Simulation summary

ScFe3O6 (space group R3) by vdW-DF-cx → harmonic average of the effective mass of holes over crystal directions 1.462 m0, maximum site-projected spin moment 3.759 μ_B
hexagonal BN, (0001) biaxial strain, ε = -2% by LDA (remark: doubtful) → harmonic average of the effective mass of holes over crystal directions 0.874 m0
ordered Sn0.5Si0.5O2 (space group C222_1, #20) by WC → harmonic average of the effective mass of holes over crystal directions 4.073 m0
ordered In0.125Ga0.875Se (space group P3m1, #156), strained +3.6% in shear between [1-100] and [0001] by r²SCAN+D3(BJ) → harmonic average of the effective mass of holes over crystal directions 0.315 m0, E(ε) − E(0) 0.841 meV atom⁻¹, shear stress 0.286 GPa
NaAlTe2 (space group I4/mcm, #140), (001) biaxial strain, ε = -1% by GLLB-SC (remark: doubtful) → harmonic average of the effective mass of holes over crystal directions 0.513 m0
SnSi2O6 (space group C2, #5), (001) biaxial strain, ε = -2.4% by GGA-PBE (remark: doubtful) → harmonic average of the effective mass of holes over crystal directions 3.361 m0
BaSrHf2O6 (space group P4/mmm), at 5 GPa by revPBE (remark: doubtful) → harmonic average of the effective mass of holes over crystal directions 1.255 m0
layered LiNbO2, -2.4% [0001] uniaxial strain by LDA → harmonic average of the effective mass of holes over crystal directions 0.588 m0
ordered Ge0.2Si0.8 (space group R3m, #160), under uniaxial strain of +3% in the [0001] direction, other dimensions fixed by GGA-PBEsol → harmonic average of the effective mass of holes over crystal directions 0.184 m0, E(ε) − E(0) 10.26 meV atom⁻¹, uniaxial stress σ (positive in tension) 5.259 GPa
Ga2AlInO6 (space group R3, #146), under an applied pressure of 6 GPa by GGA-PBEsol → harmonic average of the effective mass of holes over crystal directions 1.633 m0
Rb2Ni3S4 (space group Fmmm), -2.25% uniaxial strain along [010] by LAK (remark: doubtful) → harmonic average of the effective mass of holes over crystal directions 1.840 m0
BaHfSi3O9 (space group P-6c2, #188) by GGA-PBEsol → harmonic average of the effective mass of holes over crystal directions 2.901 m0
GaB2N2P (space group P3m1), on the lattice of AlB2N2P by GGA-PBE → harmonic average of the effective mass of holes over crystal directions 0.383 m0, Hill-averaged shear modulus GH 134.4 GPa, E_VRH 336.9 GPa, C11 379.3 GPa, C12 165.2 GPa
InGa2Al2N5 (space group R3m), -2.4% biaxial strain in the (11-20) plane by GGA-PBEsol → harmonic average of the effective mass of holes over crystal directions 0.663 m0, E(ε) − E(0) 16.72 meV atom⁻¹, average in-plane normal stress (+ tensile, − compressive) -9.430 GPa
Ba2TiSnO6 (space group P4/mmm, #123) by LAK (remark: doubtful) → harmonic average of the effective mass of holes over crystal directions 1.173 m0
ordered In0.8Al0.2P (space group Cm, #8), -1.5% [010] uniaxial strain by PBEsol+D3(BJ) → harmonic average of the effective mass of holes over crystal directions 0.194 m0
GeSi2O6 (space group C2, #5), (001)-plane biaxial strain: -4.5%, cell clamped out of plane by PBE+D3 (remark: doubtful) → harmonic average of the effective mass of holes over crystal directions 2.529 m0
In4GaAl2P7 (space group R3m, #160), under an applied pressure of 1 GPa by GGA-PBEsol → harmonic average of the effective mass of holes over crystal directions 0.231 m0
Cd2ZnTe3 (space group Cm, #8), +1% [001] uniaxial strain by GGA-PBE → harmonic average of the effective mass of holes over crystal directions 0.146 m0, E(ε) − E(0) 0.389 meV atom⁻¹, uniaxial stress σ (positive in tension) 0.433 GPa
β-TaNO (space group P21/c), +0.75% uniaxial strain along [100] by GGA-PBE (remark: doubtful) → harmonic average of the effective mass of holes over crystal directions 1.184 m0
Ca4HfN4 (space group P-1), +1% biaxial strain in the (100) plane by r²SCAN → harmonic average of the effective mass of holes over crystal directions 2.175 m0, E(ε) − E(0) 1.626 meV atom⁻¹, average in-plane normal stress (+ tensile, − compressive) 1.679 GPa
MgGeN2 (space group R-3m, #166) by GGA-PBE → harmonic average of the effective mass of holes over crystal directions 0.701 m0
ordered Ga0.5Al0.5N (space group P3m1, #156), (0001)-plane biaxial strain: +1%, cell clamped out of plane by GGA-PBEsol (remark: doubtful) → harmonic average of the effective mass of holes over crystal directions 1.421 m0
Ba2SrTi3O9 (space group Cmmm, #65) by GGA-PBE (remark: doubtful) → harmonic average of the effective mass of holes over crystal directions 1.154 m0
ordered Mg0.2Zn0.8O (space group Cm, #8), (100) biaxial strain, ε = -1% by GGA-PBE → harmonic average of the effective mass of holes over crystal directions 0.550 m0, E(ε) − E(0) 1.527 meV atom⁻¹, average in-plane normal stress (+ tensile, − compressive) -1.840 GPa
RbScTi2O6 (space group I-42m, #121), under an applied pressure of 5 GPa by GGA-PBEsol → harmonic average of the effective mass of holes over crystal directions 1.055 m0
BaCaTiSnO6 (space group I-4, #82) by revPBE (remark: doubtful) → harmonic average of the effective mass of holes over crystal directions 1.532 m0
Cd2Zn2S3Se (space group P3m1, #156) by PBE+D3(BJ) → harmonic average of the effective mass of holes over crystal directions 0.342 m0
hexagonal Gd2O3 (space group P-3m1), +1% biaxial strain in the (0001) plane by r²SCAN → harmonic average of the effective mass of holes over crystal directions 1.014 m0, maximum site-projected spin moment 6.752 μ_B, E(ε) − E(0) 2.201 meV atom⁻¹, average in-plane normal stress (+ tensile, − compressive) 2.674 GPa
C (space group Fd-3m), -1% biaxial strain in the (001) plane by GFN1-xTB (tight binding) → harmonic average of the effective mass of holes over crystal directions 0.417 m0, E(ε) − E(0) 4.259 meV atom⁻¹, average in-plane normal stress (+ tensile, − compressive) -12.44 GPa; vs experiment: unstrained C (diamond, Fd-3m): hole mass = 1.1 m_e (300 K)
ordered Hf0.25Ti0.75O2 (space group C2/m, #12), strained +0.75% in shear between [100] and [010] by optB88-vdW → harmonic average of the effective mass of holes over crystal directions 2.471 m0, E(ε) − E(0) 0.219 meV atom⁻¹, shear stress 0.843 GPa
PbZn4S5 (space group I-4m2, #119) by GGA-PBE (remark: doubtful) → harmonic average of the effective mass of holes over crystal directions 0.405 m0